* ordered Na0.5Li0.5AlO2 (space group C2221, #20): DFT-r2SCAN mean electron mass 0.47 electron masses
* ZrSn2PtSe8 (space group P2/m, #10): r2SCAN+D3(BJ) mean electron mass 0.48 electron masses
* ordered Cd0.75Zn0.25Te0.5Se0.5 (space group Amm2, #38): AM05 mean electron mass 0.07 electron masses
* ordered In0.6Ga0.4P0.6As0.4 (space group Cm, #8): DFT-r2SCAN mean electron mass 0.05 electron masses
* Sc2TiSiO7 (space group Cm, #8): RPBE mean electron mass 3.24 electron masses
* ordered Mg0.25Cd0.5Zn0.25Te0.5Se0.5 (space group P1, #1): PBEsol+U mean electron mass 0.10 electron masses
* Hf2ZrS6 (space group C2/m, #12), atomically thin sheet, 1 layer: DFT-PBE (remark: doubtful) mean electron mass 0.43 electron masses
* Cs3CuS (space group P63/mmc): DFT-PBEsol mean electron mass 0.56 electron masses
* ordered BiSbSe0.5S0.5Te2 (space group Cm, #8): GLLB-SC mean electron mass 0.17 electron masses
* beta-H2NiO2, atomically thin sheet, 3 layers: rev-vdW-DF2 mean electron mass 0.80 electron masses
* GaTeCl (space group Pnnm, #58): PBE+D3(BJ) (remark: doubtful) mean electron mass 0.26 electron masses
* ordered SrBrCl0.5I0.5 (space group P3m1, #156): DFT-r2SCAN mean electron mass 0.45 electron masses
* Cs2PtF6 (space group Fm-3m): DFT-PBEsol mean electron mass 2.57 electron masses
* ordered ZnSn0.5Si0.5N2 (space group Pc, #7): DFT-PBEsol mean electron mass 0.20 electron masses
* Sc2SiGeO7 (space group Cm, #8): revPBE mean electron mass 2.55 electron masses
* dibismuth tritelluride (Bi2Te3) (space group R-3m, #166), atomically thin sheet, 2 layers: DFT (LDA) mean electron mass 0.08 electron masses
* Sn3Ge6Se2S4Te3 (space group Cm, #8): GLLB-SC mean electron mass 0.21 electron masses
* NaBi4O6I (space group P6/mmm, #191): DFT-r2SCAN mean electron mass 0.35 electron masses
* ordered CsPbI1.5Cl0.5Br (space group Fmmm, #69): DFT-PBEsol mean electron mass 0.16 electron masses
* 2H-tungsten(IV) sulfide: rev-vdW-DF2 mean electron mass 0.52 electron masses
* Cs2Rb2WSeO6 (space group P3, #143): DFT-PBE (remark: doubtful) mean electron mass 8.03 electron masses
* Sn2PtSSe5 (space group Cm, #8): DFT (LDA) (remark: doubtful) mean electron mass 0.42 electron masses
* P-aurous bromide: PBE+D3(BJ) mean electron mass 0.69 electron masses
* TiGe2O6 (space group C2/c, #15): revTPSS mean electron mass 1.68 electron masses
* Al8As3PSb4 (space group I-4m2): r2SCAN+D3(BJ) mean electron mass 0.21 electron masses
* ordered Mg0.25Zn0.75F2 (space group Immm, #71): DFT-r2SCAN mean electron mass 0.48 electron masses
* 2H-molybdenum(IV) telluride (space group P63/mmc, #194): LDA (VWN) mean electron mass 0.48 electron masses
* ordered In0.4Ga0.2Al0.4P (space group R3m, #160): r2SCAN+SOC mean electron mass 0.15 electron masses
* ordered Mg0.25Cd0.5Zn0.25S (space group P3m1, #156): PW91 mean electron mass 0.17 electron masses
* r-boron nitride, atomically thin sheet, 4 layers: r2SCAN+rVV10 mean electron mass 0.47 electron masses
* ordered W0.5Mo0.5S2 (space group Pmmn, #59): PBE+D3(BJ) (remark: doubtful) mean electron mass 0.67 electron masses
* ordered Ga0.8Al0.2P0.8Sb0.2 (space group Cm, #8): DFT-PBEsol (remark: doubtful) mean electron mass 0.29 electron masses